Calculated properties

## bare Ru(0001) surface, reaction Ru(tmm)(CO)3 → Ru(tmm)(CO)2* + CO* (Ru(tmm)(CO)3 = tricarbonyl(trimethylenemethane)ruthenium) at a full inhibitor layer of benzaldehyde (bound by benzaldehyde → C7H5O* + ½ H2; 2.5 per nm²), 1.57 nm² cell
r²SCAN+rVV10 results
remark: not checked against measurements; from a constrained structure, not a true saddle; other bonds change too; the inhibitors move aside, over an unknown barrier; the top may be a constrained point on the way into the layer
transition-state energy (relative to the separated reactants): 1.72 eV
shift of the transition-state energy by the inhibitor (inhibited less uninhibited surface, each at its best site): 5.66 eV

## cristobalite-like germanium diselenide (I-42d), vanadium substitutional on germanium
DD-RSH-CAM results
remark: less sure for a partly filled d or f shell; a charge may not be stable; this method missed its lab check
transition level above valence band (-1/-2): 2.55 eV
transition level below conduction band (-1/-2): 0.33 eV
transition level above valence band (-2/-3): 2.76 eV
transition level below conduction band (-2/-3): 0.11 eV

## Cl loss from Ta(NH₃)Cl₃* to give Ta(NH₃)Cl₂* and Cl* on the N-terminated (10-11) facet of epsilon-TaN
harmonic transition-state theory on rev-vdW-DF2 results
remark: this method missed its lab check on barriers
log10 of the forward rate constant in s⁻¹ (200 °C): 9.8
log10 of the forward rate constant in s⁻¹ (300 °C): 10.2
log10 of the forward rate constant in s⁻¹ (400 °C): 10.5
log10 of the backward rate constant in s⁻¹ (300 °C, per site at unit coverages): 5.8

## InGaZnO₄ (R3m) containing 3.1×10²¹ cm⁻³ of H_O defects (6.25% of O sites), crystal with Ga and Zn in separate layers, periodic array of neutral dopants, site beside 1 Ga and 3 Zn, at the undoped r2SCAN lattice, no spin-orbit coupling
HSE06 on r²SCAN geometries results
remark: not checked against measurements
shift on doping of the lowest level into which the valence band edge splits: -0.942 eV
spectral weight of the lowest level into which the valence band edge splits: 9 %
shift on doping of the second-lowest level into which the valence band edge splits: -0.251 eV
spectral weight of the second-lowest level into which the valence band edge splits: 52 %

## bare Si(100), with buckled dimers (p(2×2)), surface Si atom (bonded to 3 Si, and to C of the adsorbate; 0.3 Å below the adsorbate-free surface's top heavy atom) beside reacted AlMe2(OiPr) (split into C4H10AlO (on Si) and CH3 (on Si)), coverage 0.85 per nm²
HSE06 ΔSCF on r²SCAN+rVV10 geometries results
remark: its lab check passed, but had no case like this; other products may be lower
core-level Si 2p3/2 binding energy (from the vacuum level of the adsorbate-free surface, calibrated to one measured line): 104.51 eV
core-level Si 2p3/2 binding-energy shift (relative to the substrate's own line): 0.21 eV

## β-Si₃N₄(0001) with NH₂ and NH coverages of 6.0 and 6.0 nm⁻², band of the twist of NH2 bonded to two Si (mixed with the Mo-N stretch of N bonded to Mo and Si; Si-N stretch of N bonded to Mo and Si; the lower in wavenumber of 2 such; one mode per cell) at the reacting site after the step N-MoF5* + N2H4 → N-MoF4(NHNH2)* + HF (earlier: MoF6 binds at N-H and loses F as HF; one surface proton had also moved), 1.5 nm² cell
DFT-PBEsol results
remark: not checked against measurements; the product may have lower forms; rough, from few k-points
infrared intensity (per cell, summed over both in-plane directions): 99 km/mol

## hydroxylated monoclinic HfO2(-111), with 2.3 terminal OH and 2.3 bridging OH per nm², F atom (bonded to W, and to Hf of the surface; one of 3 alike) of intact adsorbed WF6, coverage 0.76 per nm²
PBEsol ΔSCF on r²SCAN+rVV10 geometries results
remark: its lab check passed, but had no case like this
core-level F 1s binding energy (from the vacuum level of the adsorbate-free surface, calibrated to one measured line): 690.03 eV

## an O vacancy near the interface of monoclinic HfO2(001) on amorphous SiO2, 2.5 Å into the monoclinic HfO2 from interface 1, total charge +2, reaction: H in the O vacancy + H on a nearby anion → the vacancy + H2
r²SCAN + transition-state theory with a kT/h prefactor results
remark: one path at one site in one model; not checked against measurements
log10 of the zero-point-corrected forward rate per second (at 125 °C): 1.0
log10 of the zero-point-corrected forward rate per second (at 400 °C): 6.1
log10 of the zero-point-corrected reverse rate per second (at 125 °C): 5.7
log10 of the zero-point-corrected reverse rate per second (at 400 °C): 8.9